Computed values

According to r2SCAN, a dilute N-on-C substitution (N(C)) in orthorhombic Mo2C (space group Pbcn, #60) has a solution energy E_sol at solute saturation of 0.27 eV and a ΔV of -0.8 Å³ per solute atom.

According to HSE06, the (010) surface of Mg2InPN4 (space group Pmn21) (ending in Mg2N2 over PN, from the bulk band edges) has an ionization potential of 5.19 eV.